Q: What does r2SCAN+rVV10 give for La8P3Te4Se (space group R-3m, rhombohedral)?
A: The ε″ (interband, 0.5 eV) is 30, the ε″ (interband, 0.75 eV) is 12, the ε″ (interband, 1 eV) is 14, the ε″ (interband, 1.25 eV) is 5.1, the ε″ (interband, 1.5 eV) is 2.5 and the ε″ (interband, 2 eV) is 1.6.